At the DFT-r2SCAN level, Mg2Cd15Al2Si6O32 (P-1) shows a V/N of 13.0 Å³ per atom. According to DFT-HSE06, K2BiNbO6 (Pmc21) has a calculated lowest direct bandgap of 0.91 eV and a calculated SOC-corrected band gap of 0.94 eV. When Bi2O3 (α (bismite), P21/c) is measured, the density is 9.371 g/cm³ (298 K, X-ray density). At the r2SCAN+D4 level, Bi2O3 (P-4) shows a ρ_calc of 9.02 g/cm³ and an energy relative to the most stable decomposition products of 89 meV/atom. According to DFT-HSE06, Rb3Mg3CH3Br8 (Ama2) has a calculated band-gap energy of 4.94 eV. In experiments on InP (F-43m), the density is 4.78 g/cm³ (zincblende) and the cohesive energy is 155 kcal/mol (four-coordinate structure). At the r2SCAN+rVV10 level, zinc-blende InP shows a ρ_calc of 4.75 g/cm³, an energy relative to the most stable decomposition products of -250 meV/atom and an E_coh of 3.45 eV atom⁻¹. At the r2SCAN+rVV10, against HSE06's band edges level, an interstitial H atom in CuHgBeAlTe4 (Pc) shows an ionization energy of the deepest defect level, measured from the nearer band edge of 0.62 eV, a donor ionization energy of 1.22 eV, an acceptor level above the VBM of 0.62 eV and a ΔE_form(H_i, q = +1) at the VBM of 1.20 eV. At the DFT-r2SCAN level, MgNiPt4Zn4 (Pm) shows a ΔH_f of -0.59 eV atom⁻¹. At the the study of a defect (r2SCAN+rVV10, against HSE06's band edges) level, an interstitial H atom in Ca3BiI3 (P21/m) shows a ΔE_form(H_i, q = +1) at the VBM of 1.09 eV.